Calculated properties

When the reaction Al* + 3 F* + 2 Hhfac(g) → Al vacancy + AlF(hfac)2(g) + 2 HF(g) at a top Al atom (originally bonded to 5 F) on α-AlF3(01-12) at its fivefold site (1.92 nm² cell) is calculated with RPBE//r²SCAN+rVV10 (remark: r2SCAN+rVV10 missed its lab check on which materials etch), the energy change of the overall reaction per etched atom is 2.77 eV. We ran ωB97M-V//r²SCAN+rVV10 on the reaction Al* + 3 HCl(g) + NH3(g) → Al vacancy holding 3 H + AlCl3(NH3)(g) at a top Al atom (originally bonded to 3 O) on bare amorphous Al2O3 (1.11 nm² cell) (remark: not checked against measurements; one patch of a glass that a learned potential made) and found that its energy change of the overall reaction per etched atom is -3.63 eV. When the reaction Zr* + 4 F* + 2 Al(CH3)3(g) → ZrF2(CH3)2(g) + 2 AlF(CH3)2(g) at the added Zr atom (originally bonded to 6 F) on (100) surface of β-ZrF4 with one ZrF4 unit added (surface unit cell of 1.54 nm²) is calculated with RPBE//r²SCAN+rVV10 (remark: r2SCAN+rVV10 missed its lab check on which materials etch), the energy change of the overall reaction per etched atom is 0.42 eV. We ran rev-vdW-DF2//r²SCAN+rVV10 on the reaction Hf* + 4 F* + TMEDA(g) → Hf vacancy + HfF4(TMEDA)(g) (TMEDA = tetramethylethylenediamine) at a top Hf atom (originally bonded to already come out onto the surface, 6.3 Å from its site, and has 6 F) on fluorinated (-111) surface of monoclinic HfO2 with 18.3 F atoms per nm² (reconstructed surface, 1.31 nm² cell) (remark: not checked against measurements; the surface has many rebuilt forms, and lower ones may exist; the surface is metastable, as it has a lower form) and found that its energy change of the overall reaction per etched atom is 0.40 eV.